First-principles data

Within optB88-vdW on rev-vdW-DF2 geometries, an ordered monolayer of the phosphonic acid C10H6F17O3P (R-PO(OH)2 → RPO3H* + ½ H2, R = 1H,1H,2H,2H-perfluorodecyl) on bare Mo(110) (2.86 molecules per nm², 1 per cell) (remark: not checked against measurements; noisy by about 0.05 eV) is found to have a work function of the uncoated surface of 4.84 eV.
An ordered monolayer of the phosphonic acid C4H11O3P (R-PO(OH)2 → RPO3* + H2, R = butyl) on (110) face of bare tungsten (molecules packed at 3.54 per nm², 1 to a cell) was studied in optB88-vdW on rev-vdW-DF2 geometries (remark: not checked against measurements; noisy by about 0.05 eV), where its work function of the uncoated surface equals 5.06 eV.
An ordered monolayer of the thiol C12H10S (R-SH → RS* + ½ H2, R = biphenyl-4-yl) on (100) face of bare copper (molecules packed at 5.26 per nm², 2 to a cell) was studied in BEEF-vdW on rev-vdW-DF2 geometries (remark: not checked against measurements), where its work function of the uncoated surface equals 4.74 eV.
An ordered monolayer of the phosphonic acid C4H11O3P (R-PO(OH)2 → RPO3H* + ½ H2, R = butyl) on (111) face of bare gold (molecules packed at 3.92 per nm², 2 to a cell) was studied in optB88-vdW on rev-vdW-DF2 geometries (remark: not checked against measurements; noisy by about 0.05 eV; without the herringbone reconstruction), where its work function of the uncoated surface equals 5.51 eV.
An ordered monolayer of the thiol C6H6S (R-SH → RS* + ½ H2, R = phenyl) on clean TiN(100) (molecules packed at 3.2 per nm², 2 to a cell) was studied in optB88-vdW on rev-vdW-DF2 geometries (remark: not checked against measurements; noisy by about 0.05 eV), where its work function of the uncoated surface equals 3.19 eV.
An ordered monolayer of the phosphonic acid C10H6F17O3P (R-PO(OH)2 → RPO3* + H2, R = 1H,1H,2H,2H-perfluorodecyl) on (0001) face of bare ruthenium (molecules packed at 2.65 per nm², 1 to a cell) was studied in optB88-vdW on rev-vdW-DF2 geometries (remark: not checked against measurements; noisy by about 0.05 eV), where its work function of the uncoated surface equals 5.33 eV.